crystal  symmetry  case  method  electronic DOS in a window of about ±0.4 eV centered on the Fermi energy [states/eV per atom]  elastic strain energy [meV atom⁻¹]  shear stress [GPa]
HfTaC2  No. 6  under +1.5% shear between [001] and [010]  DFT-r2SCAN  0.235  1.966  3.598